Within rev-vdW-DF2, the band of the Si-Sn stretch of SnH3 bonded to Si (mixed with the motion of the slab's own bonds; one mode per cell) at the reacting site after the step SnH4(g) → SnH3* + H* (at the two atoms of one dimer (bare Si and bare Si)) on Si(001)-2×1 surface without adsorbates (2.4 nm² supercell) (remark: not checked against measurements; the product may have lower forms; less sure, as it couples to atoms that were held) is found to have an IIR per cell (E ⊥ surface) of 0.3 km/mol.

The band of the skeletal bend at C bonded to three C and N (mixed with the C-C stretch of CH3 bonded to C; rock of CH3 bonded to C; the highest in wavenumber of 3 such; 5 modes per cell) at the reacting site after the step O-H* + Mo(NtBu)2(NMe2)2 → O-Mo(NtBu)2(NMe2)* + HNMe2 on α-cristobalite SiO₂(101) slab bearing 4.9 single silanols (≡Si-OH) per square nanometer of surface (1.6 nm² supercell) was studied in r2SCAN+rVV10 (remark: not checked against measurements; the product may have lower forms), where its IIR per cell (E ⊥ surface) equals 17 km/mol.

Within rev-vdW-DF2, the band of the symmetric N-H stretch of hydrogen-bonded NH2 bonded to two Si (one mode per cell) at the reacting site after the step N-MoCl4* + NH3 → N-MoCl3(NH2)* + HCl (earlier: MoCl5 binds at N-H and loses Cl as HCl; one surface proton had also moved) on β-Si₃N₄(0001) with 6.0 NH₂/nm² and 6.0 NH/nm² (1.5 nm² supercell) (remark: not checked against measurements; the product may have lower forms) is found to have an IIR per cell (E ⊥ surface) of 210 km/mol.